Formula & Symmetry & System & Method & Remark & Result \\
\hline
interstitially incorporated Ag in amorphous SiO2 & - & charge -1, Fermi level at mid-gap, mean over cells' lowest sites & r2SCAN+rVV10 on r2SCAN geometries & not checked against measurements; a learned potential made the glass & solution energy (against bulk Ag) 4.43 eV; solution energy (against a free Ag atom) 1.25 eV \\
copper & Fm-3m, No. 225 & F interstitial defect (F_i), most stable site, F taken from F2 gas & RPBE on rescaled r2SCAN geometries & not checked against measurements & solution energy (without zero-point energy) 0.42 eV; solution energy (with zero-point energy from r2SCAN) 0.46 eV \\
vitreous Nb2O5 & - & one Ar atom, at one cell's lowest site, centred 2.89 Å from the nearest atom of the undisturbed glass, closest contact Ar to O 2.95 Å & r2SCAN+rVV10 & not checked against measurements; a learned potential made the glass & solution energy (from the free gas, negative if bound) -0.18 eV; zero-point correction to the solution energy 0.02 eV \\
nickel monosilicide & Pnma, No. 62 & Ag on the Si site (Ag_Si), rich limits set by the pure elements or spontaneous vacancies, ignoring other compounds & PBEsol on r2SCAN geometries & not checked against measurements & solution energy (Ni-rich, Ag from bulk Ag) 0.80 eV; solution energy (Si-rich, Ag from bulk Ag) 1.98 eV \\
scandium trialuminide & Pm-3m, No. 221 & fluorine trapped by the aluminum vacancy, F next to 1 Al and 2 Sc, including the vacancy's formation, F taken from F2 gas, removed Al referred to the pure element & r2SCAN+rVV10 on rescaled r2SCAN geometries & not checked against measurements & solution energy (without zero-point energy) -1.79 eV; solution energy (with zero-point energy from r2SCAN) -1.78 eV \\
dimolybdenum nitride & I41/amd, No. 141 & Al on the N site (Al_N) & PBEsol on r2SCAN geometries & not checked against measurements; the host's order may not be its lowest; the perfect host can distort, which makes this less sure & solution energy (against bulk Al and N2) 5.95 eV \\
ruthenium monoaluminide & Pm-3m, No. 221 & Ta on the Al site (Ta_Al), rich limits set by the pure elements or spontaneous vacancies, ignoring other compounds & PBEsol on r2SCAN geometries & not checked against measurements & solution energy (Ru-rich, Ta from bulk Ta) -1.70 eV; solution energy (Al-rich, Ta from bulk Ta) -0.44 eV \\
WN & Pm-3m & Ni on W's site & PBEsol on r2SCAN geometries & not checked against measurements & solution energy (against bulk Ni and bulk W) 2.58 eV \\